First-principles data

cubic AgSn2 (Fm-3m), cell parameters taken from CuSn2 by OFR2 => calculated band gap 0.00 eV
hexagonal BaRh2Zn3 (P6/mmm) by DFT-HSE06 => calculated band gap 0.00 eV
cubic BeO (F-43m) by DFT (LDA) => calculated band gap 6.68 eV [expt.: BeO (P63mc): band gap 10.6 eV]
orthorhombic SiGe2S6 (Fdd2) by evGW@r2SCAN => calculated band gap 4.66 eV
tetragonal YAgAu2 (P4/mmm), cell parameters taken from YRhAu2 by DFT-PBEsol => calculated band gap 0.00 eV
R-Nb2O5 (C2/m) by evGW@r2SCAN => calculated band gap 4.44 eV [expt.: Nb2O5 (amorphous): band gap 3.4 eV]
Mn2YBiO6 (R3), on the lattice of Mg2YBiO6 by PBEsol+U (remark: doubtful: the gap is so narrow that the bands may be crossed or inverted) => calculated band gap 0.12 eV
CdCN2 (R-3m) by TASK => calculated band gap 3.48 eV